First-principles data

fluorine-passivated α-Al2O3(0001) with 10.2 fluorine atoms per nm², ligand transfer F* + SiCl2(CH3)2 → Cl* + SiFCl(CH3)2, which hands Cl to a top Al atom (originally bonded to 2 O and 2 F), surface unit cell of 1.37 nm² by r²SCAN+rVV10 (remark: the starting site has a lower form) → Cl-Al distance at the transition state (a bond that the reaction forms) 2.18 Å, Si-F distance at the transition state (a bond that the reaction forms) 1.97 Å, Si-Cl distance at the transition state (a bond that the reaction breaks) 2.68 Å, F-Al distance at the transition state (a bond that the reaction breaks) 1.76 Å, lower bound on the transition state's imaginary frequency 129 cm-1